{"compound": "Ag2GaAlS4", "space_group": "I-4, #82", "method": "r2SCAN", "formation energy from the elements [eV per atom]": -0.77}
{"compound": "AlTaWO7", "space_group": "Cc, #9", "method": "r²SCAN+rVV10", "formation energy from the elements [eV per atom]": -2.84}
{"compound": "Sr3NiZn2Sb4", "space_group": "P-1", "method": "r2SCAN", "formation energy from the elements [eV per atom]": -0.75}
{"compound": "MgGeBi2", "space_group": "P-4m2, #115", "method": "r²SCAN+rVV10", "formation energy from the elements [eV per atom]": 0.09}
{"compound": "PbGeAs2", "space_group": "I-42d, #122", "method": "r²SCAN+rVV10", "formation energy from the elements [eV per atom]": 0.06}
{"compound": "BaFe2GeSe6", "space_group": "P1, #1", "method": "r2SCAN", "formation energy from the elements [eV per atom]": -0.78}
{"compound": "Fe2Al2Si3", "space_group": "P42/n, #86", "method": "r2SCAN", "formation energy from the elements [eV per atom]": -0.18}
{"compound": "LaHfNbO5", "space_group": "P21, #4", "method": "r²SCAN+rVV10", "formation energy from the elements [eV per atom]": -3.51}
{"compound": "Ta2SiO7", "space_group": "C2, #5", "method": "r²SCAN+rVV10", "formation energy from the elements [eV per atom]": -3.07}
{"compound": "Ge4Se3S", "space_group": "P-1, #2", "method": "r²SCAN+rVV10", "formation energy from the elements [eV per atom]": -0.23}
{"compound": "Cu6In", "space_group": "P3m1", "method": "r2SCAN", "formation energy from the elements [eV per atom]": 0.00}
{"compound": "Be2V(PO4)2", "space_group": "P-3", "method": "r²SCAN+U", "formation energy from the elements [eV per atom]": -2.71}
{"compound": "Ce3EuErN5", "space_group": "P-3m1, #164", "method": "r2SCAN", "formation energy from the elements [eV per atom]": -1.69}
{"compound": "Li5In2VS8", "space_group": "P-42m, #111", "method": "HSE06", "formation energy from the elements [eV per atom]": -1.12}
{"compound": "CuRuO3", "space_group": "Imm2", "method": "r2SCAN", "formation energy from the elements [eV per atom]": -0.93}
{"compound": "Mo2CrNi3Si3", "space_group": "Pnma, #62", "method": "r2SCAN", "formation energy from the elements [eV per atom]": -0.48}
{"compound": "BiMnO3", "space_group": "Cc", "method": "HSE06+D3", "formation energy from the elements [eV per atom]": -1.54}
{"compound": "Li3O", "space_group": "P-3m1", "method": "r2SCAN", "formation energy from the elements [eV per atom]": -1.47}
{"compound": "Ti4Mn6GeSi", "space_group": "P-3m1", "method": "r2SCAN", "formation energy from the elements [eV per atom]": -0.34}
{"compound": "Y4ZrSi", "space_group": "Cmcm", "method": "r2SCAN", "formation energy from the elements [eV per atom]": -0.25}
{"compound": "Mg3MoN4", "space_group": "P1", "method": "r2SCAN", "formation energy from the elements [eV per atom]": -0.90}
{"compound": "GaSnTaS5", "space_group": "P3m1, #156", "method": "r²SCAN+rVV10", "formation energy from the elements [eV per atom]": -0.79}
{"compound": "Co5Cu3Be6", "space_group": "P4/mmm, #123", "method": "PBEsol", "formation energy from the elements [eV per atom]": -0.21}
{"compound": "Fe8Ti3O16", "space_group": "I-42d, #122", "method": "r²SCAN+U", "formation energy from the elements [eV per atom]": -2.07}
{"compound": "Pd8Te", "space_group": "I4/mmm, #139", "method": "r2SCAN", "formation energy from the elements [eV per atom]": -0.13}
{"compound": "Ta2MoN", "space_group": "P4/nmm", "method": "r2SCAN", "formation energy from the elements [eV per atom]": -0.71}
{"compound": "Mg2ZrCr", "space_group": "P4/nmm, #129", "method": "r2SCAN", "formation energy from the elements [eV per atom]": 0.04}
{"compound": "YC", "space_group": "Pna21", "method": "r²SCAN+rVV10", "formation energy from the elements [eV per atom]": -0.45}
{"compound": "HfSn2", "space_group": "P4/mmm, #123", "method": "r2SCAN", "formation energy from the elements [eV per atom]": -0.20}
{"compound": "HfCO4", "space_group": "P-1", "method": "r²SCAN+rVV10", "formation energy from the elements [eV per atom]": -2.57}
{"compound": "Al2Ti3O5", "space_group": "P-1", "method": "r²SCAN+U", "formation energy from the elements [eV per atom]": -2.66}
{"compound": "PaTe2", "space_group": "P-3m1", "method": "r²SCAN+rVV10", "formation energy from the elements [eV per atom]": -0.97}